Computed values

Q: What does r2SCAN meta-GGA give for HfTiMo₂O₁₀ [P1̄]?
A: The calculated energy gap is 2.61 eV.

Q: What does evGW0@PBEsol give for ZrTiSe₂H₂Br₂ [R3m] (-1.5% equibiaxial strain in (0001))?
A: The calculated energy gap is 2.73 eV.

Task: estimate the OFR2 result for Y₄IrTe₃ [Cmmm].
Answer: calculated energy gap 0.00 eV

Q: What does HSE06 hybrid DFT give for Hf₆MnAsP [P6̄] (ferromagnetic)?
A: The calculated energy gap is 0.00 eV.

Q: What does HSE06+D3 give for S [C2/c] (+1.5% (100) biaxial strain, out-of-plane dimension fixed)?
A: The calculated energy gap is 3.27 eV.
In experiments on unstrained S (Fddd), the band gap is 2.6 eV (300 K).

Q: What does GW (G0W0@PBEsol) give for Sb2OS2 [C2/m]?
A: The calculated energy gap is 1.81 eV.

Task: estimate the HSE06 hybrid DFT result for LiVIrAl [F4̄3m].
Answer: calculated energy gap 0.74 eV

Task: estimate the HSEsol result for WSnS₄ [Cm].
Answer: calculated energy gap 0.00 eV